First-principles data

elementary step MoOCl<sub>2</sub>* + * → MoOCl* + Cl* on Mo(111) | optB88-vdW//rev-vdW-DF2 (remark: the same calculation in rev-vdW-DF2 missed its lab check) | activation barrier relative to the adsorbed reactant: 0.28 eV
the reaction C6H6* → cyclo[CCHCHCHCHCH]* + H* on Ru(10-11) | RPBE//rev-vdW-DF2 | activation barrier relative to the adsorbed reactant: 0.61 eV | saddle-point energy with respect to the gaseous reactant: -0.22 eV
CH<sub>3</sub>OH* → CH<sub>3</sub>O* + H* on Rh(111) precovered with 6.0 Cl/nm², 1.01 nm² cell | RPBE//rev-vdW-DF2 | activation barrier relative to the adsorbed reactant: 1.19 eV | activation energy of the reverse reaction from the separately adsorbed products: 0.49 eV | saddle-point energy with respect to the gaseous reactant: 1.19 eV | ΔΔE_TS (covered − clean, each vs. gas phase): 0.29 eV